Crystal  Case  Theory  Remark  Result
W on Mo sites at the (211) twin boundary in C11b MoSi2  one solute per 0.85 nm² of GB, occupying the Mo site that is most compressed  r2SCAN meta-GGA  not checked against measurements  E_seg vs. substitutional solute in bulk MoSi2 (E_seg < 0: segregation favored) 0.03 eV
P substituting for Mo at the coincidence interface of tetragonal MoSi2(110) with Ru(0001)  one solute atom per 1.24 nm², matched at 7:19 surface cells, rotated by 4.2°, Ru strained by 1.6% and 1.3%  DFT (PBEsol)  not checked against measurements; an idealized interface, with no sites tried inside the Ru  segregation energy at the most stable site, relative to a substitutional site in bulk MoSi2 (negative = favorable segregation) -3.32 eV
Sb substituting for Si at the coincidence interface of tetragonal MoSi2(110) with N-terminated wurtzite AlN(000-1)  substituting for Si 0.8 Å from the interface plane, one solute atom per 0.71 nm², matched at 4:9 surface cells, rotated by 0.1°, AlN strained by -2.8% and -3.1%  r2SCAN meta-GGA  not checked against measurements; an idealized interface, with no sites tried inside the AlN  E_seg vs. substitutional solute in bulk MoSi2 (E_seg < 0: segregation favored) -1.16 eV
Al_Mo at the coincidence interface of tetragonal MoSi2(110) with 3C-SiC(111) terminated by Si  solute on an Mo site 1.3 Å from the interface, one per 0.71 nm², 4:9 cell match, 0.1° rotation, SiC strain -2% and -2.3%  r2SCAN meta-GGA  not checked against measurements; an idealized interface, with no sites tried inside the SiC  E_seg vs. substitutional solute in bulk MoSi2 (E_seg < 0: segregation favored) -1.88 eV